In-Zn-O in the amorphous phase (In:Zn at. ratio 1:3), Zn atom (bonded to 4 O; 3.66 Å from the defect) (the higher in coupling of 2 such) at interstitial H (charge +1; as a hydroxyl; nearest metals Zn at 2.3 Å, Zn at 2.4 Å, Zn at 2.5 Å, Zn at 2.8 Å and In at 3.3 Å)
functional: HSE06 on r²SCAN geometries
remark: such values missed their lab check; a learned potential made the glass; includes a lasting rearrangement of the glass
⁶⁷Zn NQCC (C_Q): 24.5 MHz

conversion of adsorbed Hf(CH₃) and H into adsorbed Hf and CH₄ on Si-terminated HfSi(210) (axes b < c < a)
functional: optB88-vdW//rev-vdW-DF2
remark: the same calculation in rev-vdW-DF2 missed its lab check; the saddle is only one stage's, and another may be higher; a lower minimum lies just before the saddle; DFT didn't follow the whole path
activation energy relative to the separately adsorbed reactants: 0.86 eV

fluorinated anatase TiO2(101), with 10.3 F per nm², reaction Ti(NMe2)2* + F* + HNMe2(g) → Ti(NMe2)3* + HF(g) at a top Ti atom (originally bonded to 4 O and 2 F), 1.16 nm² cell
functional: r²SCAN+rVV10
remark: not checked against measurements; a state may be metastable
ligand uptake energy (negative = exothermic): 1.94 eV

baddeleyite-type HfO₂, complex of S at the O position and Nb at the Hf position, charge -1, spin 1, on the O site with 3 Hf at a mean 2.08 Å, about C1 symmetry, nucleus: O with 2 Hf at 2.02 to 2.05 Å and 1 Nb at 2.16 Å, 2.16 Å from the atom with the most spin
functional: PBEsol on HSE06 geometries
remark: the sign means little, as η is near 1
e²qQ/h for ¹⁷O: -1.85 MHz

GaN, complex of Mn at the Ga position and Li at the Ga position, charge -2, Cs symmetry, local vibrational mode: the 7th highest of 8, in a phonon gap
functional: DFT (r2SCAN)
remark: its lab check passed, but had no case like this
ν_harm: 415 cm^-1
vibrational frequency in the harmonic approximation with lithium-6 rather than lithium-7 in the defect centre: 425 cm^-1
mode wavenumber in the harmonic approximation (one N 2.03 Å from the defect's Li labelled as ¹⁵N rather than ¹⁴N): 413 cm^-1

Ir(acac)(CO)₂* → Ir(CO)₂* + acac* (acac = acetylacetonate) on Ir(111) with a preadsorbed CH₃ layer of 6.2 per nm², 1.61 nm² cell, acac: acetylacetonate
functional: harmonic transition-state theory on RPBE//rev-vdW-DF2
remark: DFT didn't follow the whole path; may be too fast, as any rise to the separated fragments isn't counted; the reactant is unbound in this method, so this means little
lg(k_fwd/s⁻¹) at 200 °C: -17.9
lg(k_fwd/s⁻¹) at 300 °C: -12.5
lg(k_fwd/s⁻¹) at 400 °C: -8.7

MgAl₂O₄ [Fd3̄m], spinel structure, in tension along [100], other stresses relaxed
functional: DFT (r2SCAN)
relative change in volume ΔV/V0 under 1% tensile strain: 0.3 %
relative change in volume ΔV/V0 under 2.5% tensile strain: 0.7 %
relative change in volume ΔV/V0 under 5% tensile strain: 1.6 %
relative change in volume ΔV/V0 under 7.5% tensile strain: 2.5 %
relative change in volume ΔV/V0 under 10% tensile strain: 3.5 %
relative change in volume ΔV/V0 under 12.5% tensile strain: 4.6 %

amorphous phase of In-Ga-Zn-O with 2:1:1 cation stoichiometry, Ga atom (bonded to 4 O; 3.67 Å from the defect) at an O vacancy with one H 3.7 Å away (charge -1; as H on metal; the missing O was bonded to 1 In, 1 Ga and 1 Zn; the metals nearest to the vacant site are In at 2.2 Å, In at 2.6 Å, Ga at 3.3 Å, Zn at 3.6 Å and Ga at 3.8 Å)
functional: HSE06 on r²SCAN geometries
remark: such values missed their lab check; a learned potential made the glass; it may ionize in a larger cell; metals trap two of the electrons, and in HSE06 such forms are almost never as stable as charge +1; includes a lasting rearrangement of the glass
⁷¹Ga NMR quadrupolar coupling parameter C_Q: 19.5 MHz

amorphous In-Ga oxide (In:Ga = 1:2), O atom (bonded to 1 In and 2 Ga; 3.92 Å from the defect) at an O vacancy holding two H (charge 0; as two H on metals; the missing O was bonded to 2 In and 1 Ga; nearest metals Ga at 1.9 Å, Ga at 2.7 Å, In at 2.9 Å, Ga at 3.2 Å and In at 3.3 Å)
functional: DFT (r2SCAN)
remark: not checked against measurements; a learned potential made the glass; with the core hole its sign may differ
initial-state ΔBE(O 1s) vs. the O mean in the defect-free film: 0.17 eV
initial-state oxygen 1s core-electron binding energy minus that of the same atom without the defect: -0.17 eV

MgZnO₂(Pmc21):Cl_O 6.25%, 2.6×10²¹ cm⁻³, ordered alloy, periodic array of neutral dopants, site beside 2 Mg and 2 Zn, at the undoped r2SCAN lattice, site symmetry m, no spin-orbit coupling
functional: TASK on r²SCAN geometries
remark: the same calculation in HSE06 missed its lab check; another form is close in energy, and other methods may prefer it
εF − εv: 5.270 eV
absorption-edge blueshift: 1.519 eV
electron effective mass from the plasma frequency: 0.599 m0
unscreened plasma energy ħω_p: 2.47 eV

H-covered Si(001)-2×1 with rebonded SB steps, reaction H* + H* → H2(g) (recombinative desorption) at the two atoms of the upper terrace's last dimer (Si-H and Ge-H), 4.73 nm² cell
functional: r²SCAN+rVV10
d(H–H) at the TS (bond formed): 0.97 Å
d(Si–H) at the TS (bond cleaved): 1.68 Å
d(Ge–H) at the TS (bond cleaved): 2.12 Å
lower bound on the imaginary vibrational wavenumber of the transition state: 756 cm^-1

RhAl [Pm3̄m], Sn at the Rh position, rich limits set by the pure elements or spontaneous vacancies, ignoring other compounds
functional: RPBE on r²SCAN geometries
remark: not checked against measurements; may not be converged with the cell's size
Sn impurity formation energy in the Rh-rich limit, referenced to bulk Sn: 4.47 eV
Sn impurity formation energy in the Al-rich limit, referenced to bulk Sn: 2.89 eV

an O vacancy near the interface of orthorhombic HfO2(100) on amorphous SiO2, 0.3 Å into the orthorhombic HfO2 from interface 2, at a site bonded to 2 Hf + 1 Si
functional: TASK
remark: one site in one model; a metastable level in HSE06; a nearby site is lower; a lower state of another sort isn't counted; the same calculation in HSE06 missed its lab check
trap energy above the o-HfO₂ valence band maximum, +1/0 transition: 1.99 eV

the gas-phase ligand exchange Ta(CH3)3Cl2 + Zn(C2H5)2 → Ta(C2H5)(CH3)3Cl + Zn(C2H5)Cl
functional: r²SCAN-D4//ωB97X-D3(BJ)
remark: not checked against measurements
enthalpy of reaction at 298 K: 29.9 kJ/mol

In-Ga-O in the amorphous phase (In:Ga at. ratio 3:1), O atom (neighbours Ga at 1.94 Å (which has 5 O), In at 2.17 Å (6 O), In at 2.26 Å (5 O), In at 2.26 Å (5 O)), defect-free, quenched sample 8, 1 eV broadening, energy scale calibrated to ZnO's measured peak
functional: r²SCAN with half a core hole
remark: not checked against measurements; a learned potential made the glass
O K-edge absorption cross section at the 1st of 4 peaks: 1.12 Mb
O K-edge absorption cross section at the 2nd of 4 peaks: 0.91 Mb
O K-edge absorption cross section at the 3rd of 4 peaks: 0.91 Mb
O K-edge absorption cross section at the 4th of 4 peaks: 0.49 Mb

the reaction Si2H6* → 2 SiH3* on Si-terminated TaSi2(10-12) precovered with 15.7 F per nm², 1.53 nm² cell
functional: harmonic transition-state theory on RPBE//rev-vdW-DF2
remark: the surface itself rearranges; the layer rearranges into a lower form than its reference; it may split as it lands; the layer has a lower arrangement that the search missed; the barrier may be too high, as the path starts above the reactants' lowest state; counts from the reactant's rearranged layer; the top may be too high, as its layer is in a higher form than the reactant's; the search may have missed a lower arrangement of the layer; may include a further rebuilding of the surface; a lower path, on which other bonds change too, may exist; the reactant is unbound in this method, so this means little
lg(k_fwd/s⁻¹) at 200 °C: -11.7
lg(k_fwd/s⁻¹) at 300 °C: -7.6
lg(k_fwd/s⁻¹) at 400 °C: -4.7